NaYAg2Cl6 (space group R3) (at 6 GPa) was studied in HSE06 hybrid DFT, where its volume equals 22.4 Å³/atom.
Within r2SCAN meta-GGA, In4MnPd5 (space group P4/mmm) (remark: not the ground state) is found to have an elastic constant C13 of 125.2 GPa, an elastic constant C33 of 151.4 GPa, an elastic constant C44 of 59.01 GPa, a largest spin moment on one atom of 4.260 μB, a Poisson's ratio (Hill average) of 0.385 and a longitudinal speed of sound in a polycrystal of 4.172 km/s.
Within GGA-PBEsol, La3Y3P2As4 (space group C2) is found to have a computed band gap of 0.00 eV.
Within GGA-PBEsol, Ge4Si5C3 (space group Pm) (at 4 GPa) is found to have a volume of 15.3 Å³/atom.
Within HSE06 hybrid DFT, Ba3La3InO9 (space group R3) is found to have a computed band gap of 4.18 eV.
Within GGA-PBEsol, Hf4PtPd (space group P4/mmm) (+0.75% biaxial strain in the (001) plane) is found to have a volume of 18.8 Å³/atom.
Within r2SCAN meta-GGA, Cr3Fe3Ge2 (space group R32) is found to have a density of states within about 0.2 eV of the Fermi level of 0.729 states/eV per atom, a spin polarisation near the Fermi level of -2.82 % and a largest spin moment on one atom of 2.126 μB.
B2 SrTe (at 1 GPa) was studied in HSE06 hybrid DFT, where its volume equals 32.8 Å³/atom.
15R-ZnS (space group R3m) (+2.25% shear strain between [1-100] and [11-20]) was studied in M05, where its computed band gap equals 4.32 eV. In the lab, unstrained ZnS (sphalerite, F-43m) shows a band gap of 3.67 eV.
Within r2SCAN meta-GGA, CrWP8 (space group C2) is found to have a density of 5.132 g/cm³, a mean distance to the nearest neighbour of 2.230 Å, a lattice constant a of 5.262 Å, a lattice constant b of 10.95 Å, a lattice constant c of 5.814 Å and a β of the conventional cell of 110.9 °.
Zr4AuC2As (space group P-6m2) was studied in PET-OMat-S (machine-learned potential), where its shear modulus (Hill average) equals 66.88 GPa, its Young's modulus (Hill average) equals 174.3 GPa, its elastic constant C11 equals 232.3 GPa, its elastic constant C12 equals 91.80 GPa, its elastic constant C13 equals 110.2 GPa and its elastic constant C33 equals 239.8 GPa.
Within SCAN+rVV10, Ba3Ag3Cd2InGe6 (space group F222) is found to have a density of states within about 0.4 eV of the Fermi level of 0.257 states/eV per atom.